Calculations on the reaction TaCp(NH)(CO)* → TaCpN(CO)* + H* on N-terminated ε-TaN(10-11) with harmonic transition-state theory on RPBE//rev-vdW-DF2 yield a log10(k_f/s⁻¹) at 200 °C of 2.0, a log10(k_f/s⁻¹) at 300 °C of 4.0, a log10(k_f/s⁻¹) at 400 °C of 5.4 and a log10 of the reverse rate constant in s⁻¹ at 300 °C, per site at unit coverages of 0.1. With harmonic transition-state theory on r2SCAN+rVV10//rev-vdW-DF2, we obtain for the dissociation of adsorbed RuO3 into adsorbed RuO2 and O on Si-precovered Ru(0001) (15.7 Si atoms per nm²) (1.02 nm² of surface per periodic cell) (remark: the same calculation in rev-vdW-DF2 missed its lab check on clean surfaces' barriers; the surface itself rearranges; an adsorbed state may be short-lived; the barrier may be far too high, as the path may not begin at the reactant's lowest pose; the layer is metastable; only an estimate, as no saddle converged) a log10(k_f/s⁻¹) at 200 °C of 7.7, a log10(k_f/s⁻¹) at 300 °C of 8.6 and a log10(k_f/s⁻¹) at 400 °C of 9.3. Calculations on the reaction AlH(MeCp)* → Al(MeCp)* + H* on Al/Sc-terminated Al3Sc(111) with harmonic transition-state theory on optB88-vdW//rev-vdW-DF2 (remark: the same calculation in rev-vdW-DF2 missed its lab check on barriers) yield a log10(k_f/s⁻¹) at 200 °C of 11.0, a log10(k_f/s⁻¹) at 300 °C of 11.4, a log10(k_f/s⁻¹) at 400 °C of 11.7 and a log10 of the reverse rate constant in s⁻¹ at 300 °C, per site at unit coverages of 10.1. With harmonic transition-state theory on r2SCAN+rVV10//rev-vdW-DF2, we obtain for NHN* → N2* + H* on the Mo/N-terminated β-Mo2N(001) surface (remark: the same calculation in rev-vdW-DF2 missed its lab check on barriers) a log10(k_f/s⁻¹) at 200 °C of 4.5, a log10(k_f/s⁻¹) at 300 °C of 6.1, a log10(k_f/s⁻¹) at 400 °C of 7.2 and a log10 of the reverse rate constant in s⁻¹ at 300 °C, per site at unit coverages of 2.4. Calculations on the decomposition SiClI2* → SiClI* + I* over Si-terminated IrSi(011), indexed with b < a < c with harmonic transition-state theory on RPBE//rev-vdW-DF2 yield a log10(k_f/s⁻¹) at 200 °C of 11.9, a log10(k_f/s⁻¹) at 300 °C of 12.1, a log10(k_f/s⁻¹) at 400 °C of 12.1 and a log10 of the reverse rate constant in s⁻¹ at 300 °C, per site at unit coverages of 5.2. With harmonic transition-state theory on optB88-vdW//rev-vdW-DF2, we obtain for the reaction dmap* → CH3N(CH3)CH2C(CH3)O* + H* on Ni-terminated δ-Ni2Si(100) (axes b < a < c) (dmap: 1-dimethylamino-2-propoxide) (remark: the same calculation in rev-vdW-DF2 missed its lab check on barriers) a log10(k_f/s⁻¹) at 200 °C of 2.2, a log10(k_f/s⁻¹) at 300 °C of 4.1, a log10(k_f/s⁻¹) at 400 °C of 5.5 and a log10 of the reverse rate constant in s⁻¹ at 300 °C, per site at unit coverages of 7.6. Calculations on SiH3SiH2SiH2* dissociation into SiH2SiH2* and SiH3* on the Ni/Si-terminated NiSi(111) surface with harmonic transition-state theory on rev-vdW-DF2 (remark: this method missed its lab check on barriers) yield a log10(k_f/s⁻¹) at 200 °C of 6.1, a log10(k_f/s⁻¹) at 300 °C of 7.1, a log10(k_f/s⁻¹) at 400 °C of 7.7 and a log10 of the reverse rate constant in s⁻¹ at 300 °C, per site at unit coverages of -2.8. With harmonic transition-state theory on RPBE//rev-vdW-DF2, we obtain for the SiClN(CH3)2* → N(CH3)2* + SiCl* step on Si-terminated RhSi(011), MnP prototype, with b < a < c a log10(k_f/s⁻¹) at 200 °C of 9.6, a log10(k_f/s⁻¹) at 300 °C of 10.3 and a log10(k_f/s⁻¹) at 400 °C of 10.8.